{"compound": "δ-Ni2Si(100) slab in which one Si atom 3.5 Å below the Ni-terminated surface is replaced by S", "system": "lattice parameters b < a < c", "method": "rev-vdW-DF2", "height of S above the clean surface's top atoms [Å]": -3.18, "displacement of S from the lattice site [Å]": 0.41, "distance from S to the nearest Ni [Å]": 2.16, "Bader charge of S [e]": -0.57, "largest displacement of a host atom [Å]": 0.47}
{"compound": "gaseous PtI2", "system": "name: platinum diiodide", "method": "ωB97M-V//ωB97X-D3(BJ)", "ground-state spin multiplicity": 3}
{"compound": "freestanding (100)-oriented antipolar Pbca HfO2 thin film with a thickness of 6 cation layers", "system": "indices referred to a 10.0 × 5.2 × 5.0 Å cell, 2 O adsorbed as peroxide per 26 Å² surface cell on each side", "method": "r2SCAN+rVV10", "remark": "not checked against measurements", "mean bond length of O bound to 4 cations (at the face with the lower vacuum level) [Å]": 2.17, "mean Bader charge of O bound to 4 cations (at the face with the lower vacuum level) [e]": -1.29, "mean bond length of peroxide O bound to 2 cations (at the face with the lower vacuum level) [Å]": 2.32, "mean Bader charge of peroxide O bound to 2 cations (at the face with the lower vacuum level) [e]": -0.69}
{"compound": "Hf0.5Zr0.5O2 in the orthorhombic Pbcn structure with 37.5% Sn substitution on the cation sublattice", "system": "no applied stress, one SQS realization with cell contents Sn12Hf10Zr10O64", "method": "r2SCAN+rVV10", "mean Bader charge of Sn [e]": 2.61, "mean Bader charge of Hf [e]": 2.74, "mean Bader charge of Zr [e]": 2.71, "mean Bader charge of O [e]": -1.34}
{"compound": "gas-phase reaction Si(CH3)3(OC(CF3)(CHC(CF3)(O))) → Si(CH3)2(OC(CF3)(CHC(CF3)(O))) + CH3", "method": "a collision-limit estimate on ωB97M(2)//PBE0-D3(BJ) with Lindemann falloff", "remark": "not checked against measurements", "log10 of an upper bound on the rate constant in s⁻¹ (300 °C, in 100 Pa of N2)": 3.0}
{"compound": "a-InGaZnO (In:Ga:Zn = 2:2:1)", "system": "Ga atom (bonded to 4 O; 3.11 Å from the defect) at interstitial H (charge -1; as a hydroxyl; nearest metals In at 2.6 Å, In at 2.8 Å, In at 2.9 Å, Ga at 3.0 Å and In at 3.1 Å)", "method": "LAK on r2SCAN geometries", "remark": "such values missed their lab check; a learned potential made the glass; the structure isn't a minimum in HSE06; metals trap two of the electrons, and in HSE06 such forms are almost never as stable as charge +1; includes a lasting rearrangement of the glass", "quadrupole coupling C_Q of ⁷¹Ga [MHz]": 12.6}
{"compound": "product complex of the gas-phase protolysis MoF6 + (CH3)2NNH2 → Mo(CH3N(CH3)NH)F5 + HF", "system": "in the singlet electronic state", "method": "PW6B95-D3(BJ)//ωB97X-D3(BJ)", "remark": "not checked against measurements", "enthalpy at 298 K relative to the separated reactants [kJ/mol]": -101.2}
{"compound": "defect complex of an oxygen vacancy and an added nitrogen atom near the a-HfO2/a-In3GaZn2O8 heterointerface", "system": "0.1 Å from interface 1 on the amorphous HfO2 side", "method": "DFT (r2SCAN)", "remark": "one site in one model; a metastable level in HSE06; the same calculation in HSE06 missed its lab check", "transition level above valence band of amorphous In3GaZn2O8 (+2/+1) [eV]": 0.25, "transition level above valence band of amorphous In3GaZn2O8 (+1/0) [eV]": 0.97, "transition level above valence band of amorphous In3GaZn2O8 (0/-1) [eV]": 0.75}
{"compound": "elemental lead (Pb)", "space_group": "No. 225", "system": "ledge along [011] on the (100)-oriented surface, unreconstructed, monatomic step, from vicinal (9 -1 1), terrace width 15.7 Å", "method": "RPBE on rescaled PBEsol geometries", "remark": "the same calculation in r2SCAN+rVV10 missed its lab check; not converged with the slab's thickness or the k-mesh", "step formation energy per period [meV]": 52, "step formation energy per length [meV/Å]": 14.5}
{"compound": "neutral Sc atom interacting with a neutral Cr atom in vacuum", "system": "stationary Cr atom bombarded by Sc at the stated lab energy, classical treatment, repulsive wall only, lowest state found", "method": "scalar-relativistic r2SCAN", "remark": "not checked against measurements", "nuclear stopping cross section (at 186 eV) [eV Å²]": 277, "nuclear stopping cross section (at 559 eV) [eV Å²]": 503, "nuclear stopping cross section (at 1865 eV) [eV Å²]": 903, "nuclear stopping cross section (at 5594 eV) [eV Å²]": 1300}
{"compound": "Mo", "space_group": "Im-3m", "system": "coherent twin boundary on (112), under 2% tensile biaxial strain in the plane", "method": "RPBE on r2SCAN geometries", "remark": "not checked against measurements", "fault energy [mJ/m²]": 568}
{"compound": "unsupported (010) nanosheet comprising 7 cationic layers of orthorhombic Pca21-Hf0.5Zr0.5O2", "system": "polar axis: c, ordering: alternate Hf and Zr planes, adsorbates: none", "method": "r2SCAN+rVV10", "remark": "not checked against measurements", "mean bond length of O bound to 2 cations (at the face with the lower vacuum level) [Å]": 1.98, "mean Bader charge of O bound to 2 cations (at the face with the lower vacuum level) [e]": -1.22, "mean bond length of O bound to 4 cations (at the face with the lower vacuum level) [Å]": 2.22, "mean Bader charge of O bound to 4 cations (at the face with the lower vacuum level) [e]": -1.37}
{"compound": "Co at the Σ5 (001) twist grain boundary in fcc Rh", "system": "substituting for Rh, 2.77 solute atoms per nm²", "method": "r2SCAN + Landauer transport", "remark": "this method missed its lab check on pure metals' clean boundaries; what a magnetic solute adds depends strongly on the functional; may not be converged", "specific resistance added to the clean boundary's [fΩ m²]": 0.081, "specific resistance [fΩ m²]": 0.479, "mean electron reflection probability [%]": 53.3, "Landauer conductance per area [×10¹⁵ S/m²]": 1.112}
{"compound": "α-quartz SiO2", "space_group": "P3221", "system": "B on Si's site next to Mg on Si's site, charge -2, spin 1/2, about C1 symmetry, nucleus: O with 1 B at 1.45 Å and 1 Si at 1.59 Å, 2.3 Å from the atom with the most spin", "method": "r2SCAN on HSE06 geometries", "quadrupole coupling eQVzz/h of ¹⁷O [MHz]": -5.40, "net spin on the atom (in its Voronoi cell) [electrons]": 0.069}
{"compound": "diamond cubic elemental silicon", "space_group": "No. 227", "system": "S–C defect pair (S_{Si}–C_{i}), charge +1, spin 1/2, about Cs symmetry, nucleus: Si with 1 C at 1.89 Å and 3 Si at 2.34 to 2.43 Å, 1.89 Å from the atom with the most spin", "method": "hybrid DFT (HSE06)", "net spin on the atom (in its Voronoi cell) [electrons]": 0.009, "net s spin on the atom (in its PAW sphere) [electrons]": -0.004, "net p spin on the atom (in its PAW sphere) [electrons]": -0.010, "net d spin on the atom (in its PAW sphere) [electrons]": 0.010}
{"compound": "one In atom on defect-free freestanding single-layer GaSe", "system": "as adsorbed, periodic sheet model with 64 atoms", "method": "HSE06+rVV10 on r2SCAN+rVV10 geometries", "highest filled level relative to the vacuum (on the atom's side) [eV]": -3.71, "lowest empty level relative to the vacuum (on the atom's side) [eV]": -3.19}
{"compound": "elemental ruthenium (Ru)", "space_group": "No. 194", "system": "(0001)[1-100] shear loading, all other σ_ij = 0", "method": "DFT (r2SCAN)", "remark": "this method missed its lab check", "ideal shear strength (first peak of the true stress) [GPa]": 17.8, "ratio of the ideal strength to the shear modulus": 0.090}
{"compound": "gas-phase dissociative ionization e⁻ + tBuCOOH → (CH3)2CC(O)OH⁺ (rearranged) + CH3 + 2 e⁻", "system": "parent molecule: pivalic acid", "method": "ωB97M-V//ωB97X-D3(BJ)", "thermochemical threshold energy at 0 K [eV]": 10.39}
{"compound": "GeAsSe", "space_group": "No. 52", "system": "B substitutional on Se", "method": "r2SCAN+rVV10", "distance from the B atom to its nearest neighbour, Ge (charge +1) [Å]": 2.00, "displacement of the B atom from the lattice site (charge +1) [Å]": 1.50, "distance from the B atom to its nearest neighbour, Ge (charge 0) [Å]": 2.04, "displacement of the B atom from the lattice site (charge 0) [Å]": 1.52, "distance from the B atom to its nearest neighbour, Ge (charge -1) [Å]": 2.04, "displacement of the B atom from the lattice site (charge -1) [Å]": 1.55}
{"compound": "the gas-phase reaction CH2ICHO → CH2CO + HI", "method": "r2SCAN-D4//ωB97M-V", "remark": "the same calculation in ωB97M-V missed its lab check on main-group barriers", "activation enthalpy at 298 K (one step) [kJ/mol]": 165.2}
{"compound": "indium gallium zinc oxide (InGaZnO4)", "space_group": "No. 10", "system": "S substitutional on O, ordered cations, ground-state configuration in each charge state", "method": "DFT (r2SCAN)", "remark": "not checked against measurements", "relaxation volume (charge 0) [Å³]": 14.0, "slope of the formation energy with tensile biaxial strain in the (001) plane (charge 0) [meV/%]": -17, "slope of the formation energy with tensile strain under uniaxial stress along [100] (charge 0) [meV/%]": -8}
{"compound": "C54 titanium disilicide", "space_group": "No. 70", "system": "migration of the Ag_{Ti}–V_{Ti} pair, path: the lowest for long-range travel along one line", "method": "DFT (r2SCAN)", "remark": "a rival form or path lies close; not checked against measurements", "migration volume (positive if pressure raises the barrier) [Å³]": 8.6, "slope of the migration barrier with tensile biaxial strain in the (001) plane [meV/%]": -130, "slope of the migration barrier with tensile strain under uniaxial stress along [100] [meV/%]": -79}
{"compound": "interstitially incorporated Si in amorphous TaN", "system": "inserted into the largest voids, then relaxed, average over sites", "method": "DFT (r2SCAN)", "remark": "a learned potential made the glass", "Bader charge of Si (at rest) [e]": 0.47, "Bader volume of Si (at rest) [Å³]": 13.2, "magnetic moment of Si (at rest) [μB]": 0.0, "distance from Si to its nearest atom (at rest) [Å]": 1.98}
{"compound": "aqueous cleavage of the Si-Si bond of SiH2(OH)-SiH2PH2 (a cluster model of phosphorus-doped silicon) by HF2⁻", "system": "associative pathway, 3 additional explicit waters, etchant concentration 1 mol/L", "method": "LC-ωPBE-D3(BJ)/SMD//B3LYP-D4", "remark": "this method missed its lab check; the change with temperature is unreliable", "log10 of the Eyring rate per bond in s⁻¹ (80 °C, 1 mol/L of etchant)": -1.7}
{"compound": "polar orthorhombic (Pca21) HfO2 with Gd on 3.12% of the cation sites and Ta on 3.12% of the cation sites", "system": "stress-free, one quasi-random Hf30GdTaO64 cell", "method": "DFT (r2SCAN)", "remark": "not checked against measurements", "lattice constant a [Å]": 5.255, "lattice constant b [Å]": 5.039, "lattice constant c [Å]": 5.068}
{"compound": "neutral Cr atom interacting with a neutral Kr atom in vacuum", "system": "lowest state found, referenced to the free atoms", "method": "scalar-relativistic ωB97M-V", "remark": "not checked against measurements", "interaction energy (1.2 Å apart) [eV]": 54.08, "interaction energy (1.3 Å apart) [eV]": 36.37, "interaction energy (1.4 Å apart) [eV]": 24.69, "interaction energy (1.5 Å apart) [eV]": 16.81, "interaction energy (1.6 Å apart) [eV]": 11.46, "interaction energy (1.8 Å apart) [eV]": 5.327}
{"compound": "pseudomorphic Zn/Au(110)", "method": "r2SCAN+rVV10", "biaxial misfit strain (positive if stretched) (against fcc (110) at the same volume per atom) [%]": 6.6}
{"compound": "the reaction SiH2CH3* → CH3* + SiH2* on Si-terminated CoSi2(111)", "method": "optB88-vdW//rev-vdW-DF2", "remark": "the same calculation in rev-vdW-DF2 missed its lab check", "activation barrier from the adsorbed reactant [eV]": 0.76}
{"compound": "polar o-Hf0.5Zr0.5O2 with 12.5% of the cations replaced by Y and 3.12% of the O sites left vacant as compensation", "system": "no applied stress, one SQS realization with cell contents Hf14Zr14Y4O62", "method": "DFT (LDA)", "remark": "not checked against measurements", "Hill bulk modulus [GPa]": 222, "Hill shear modulus [GPa]": 90}
{"compound": "gas-phase reaction SiMe3(OSiH3) → SiMe2(OSiH3) + Me", "method": "a collision-limit estimate on PBE0-D3(BJ)", "remark": "not checked against measurements", "log10 of an upper bound on the high-pressure rate constant in s⁻¹ (200 °C)": -23.0, "log10 of an upper bound on the high-pressure rate constant in s⁻¹ (300 °C)": -15.7, "log10 of an upper bound on the high-pressure rate constant in s⁻¹ (400 °C)": -10.6}
{"compound": "NH/Co(0001)", "system": "supercell area of 0.85 nm²", "method": "optB88-vdW//rev-vdW-DF2", "remark": "not checked against measurements", "mean formation energy per adsorbate (1.2 per nm², against NH3(g) and H2(g)) [eV]": -0.36, "mean formation energy per adsorbate (4.7 per nm², against NH3(g) and H2(g)) [eV]": -0.35, "mean formation energy per adsorbate (7.1 per nm², against NH3(g) and H2(g)) [eV]": -0.28, "mean formation energy per adsorbate (9.4 per nm², against NH3(g) and H2(g)) [eV]": -0.23, "mean formation energy per adsorbate (11.8 per nm², against NH3(g) and H2(g)) [eV]": 0.01, "mean formation energy per adsorbate (14.1 per nm², against NH3(g) and H2(g)) [eV]": 0.18}
{"compound": "In(CH3)3 + SiH2 → In(SiH2CH3)(CH3)2 (insertion, gas phase)", "method": "ωB97X-D3(BJ)", "In-C distance (reacting bond in the first reactant) [Å]": 2.15, "In-C Mayer bond order (reacting bond in the first reactant)": 1.03, "Hirshfeld charge on the In in the first reactant [e]": 0.60}